| Formula | Space group | System | Method | Remark | Result |
|---|---|---|---|---|---|
| orthorhombic B4 Co3 Fe1 | #36 | - | PBEsol | - | volumetric mass density 7.576 g/cm³; mean nearest-neighbor separation 1.953 Å; a-axis lattice constant 6.101 Å; b-axis lattice constant 7.768 Å; lattice constant c 5.104 Å; average distance between Fe and its 7 nearest neighbours 2.092 Å |
| double perovskite Ca₂AlTaO₆ | - | - | HSE06 | - | average volume per atom 11.1 Å^3/atom |
| hexagonal C2 Ga1 Ta4 Zn1 | #187 | - | HISS+SOC | - | DOS within ~0.2 eV of E_F 0.308 states/eV per atom |
| hexagonal Ca1 Zn2 | #194 | V_Zn⁰ center (12-fold site), Zn-rich environment, 36 atoms per supercell | r²SCAN+D3(BJ) | - | defect formation enthalpy ΔH_f 1.25 eV |
| BaAgSbSe3 | P21/m | - | MS1 | doubtful | harmonic mean of the directional hole effective masses 0.977 m₀ |
| LaIrZn11 | P-1 | neutral Ir-on-Zn antisite (next to 10 Zn), 26-atom cell | HSE06 | - | DOS within ~0.4 eV of E_F 0.326 states/eV per atom |
| ZrAu2 | I4/mmm | (100) surface, 5.3 Å film | BEEF-vdW | - | E_vac − E_F 4.47 eV |
| monoclinic C2 N2 Ti3 V1 | #12 | - | mBEEF | doubtful: it includes the strain energy of another functional's geometry | formation energy from the elements -1.24 eV/atom |
| Se4 Te1 V1 | - | 2D sheet | HSE06 | - | theoretical largest spacing between adjacent energy levels near the Fermi level 0.353 eV; theoretical electronic gap between occupied and empty levels 0.353 eV |
| Ag2 Ba1 Ge2 | - | (100)-cut slab, ~9 Å thick, outermost Ag replaced by Au | LDA | - | E_vac − E_F 3.80 eV |
| trigonal Ba3 Fe1 O9 Ta2 | #164 | Fe_Ta⁰ center, 30 atoms/cell | MS0 | - | DOS within ~0.4 eV of E_F 0.034 states/eV per atom; electron spin polarization in an energy window around E_F -0.79 %; total spin moment m_s of the cell 15 Bohr magnetons; maximum spin magnetic moment on a single atom 4.176 Bohr magnetons |
| TiPtS3Se | Cm | neutral Ti-on-Pt antisite, 36-atom cell, from the pure elements | HSE06+D3(BJ) | doubtful: it includes the strain energy of another functional's geometry | defect formation enthalpy ΔH_f -2.97 eV |
| orthorhombic Si1 Sr4 Zn3 | #25 | - | HSE06 | - | DOS within ~0.4 eV of E_F 0.579 states/eV per atom |
| orthorhombic bismuth metasilicate | #36 | Ga_Si center, substitution level 1/4 | PBEsol | doubtful: the moment doesn't fit the electron count, so bands are partly filled on this k-mesh | total spin moment m_s of the cell 0.684 Bohr magnetons; maximum spin magnetic moment on a single atom 0.098 Bohr magnetons |
| cubic Ca6 Mo1 O8 | #225 | V_O⁰ center (6-fold site), 30 atoms/cell | GAM | - | DOS within ~0.4 eV of E_F 0.302 states/eV per atom; electron spin polarization in an energy window around E_F 93.03 %; total spin moment m_s of the cell 4 Bohr magnetons; maximum spin magnetic moment on a single atom 1.808 Bohr magnetons |
| hexagonal tricopper silicide(0001) slab | #194 | 4.1 Å thick film | PBEsol | - | γ_surf 1.34 J/m² |